Simulation summary

According to DD-PBE0, molecular O2 at an interstitial site in a-InGaZnO4 generated with a cooling rate of 3 K/ps (remark: a learned potential made the glass; not checked against measurements; it may sooner change its charge at most sites; a lower hop is often missed; one hop doesn't show how mobile it is; the sites that gave a value needn't be typical) has a SD of the minimum one-step O2 hopping barrier across sites bordering voids (charge state 0) of 0.80 eV.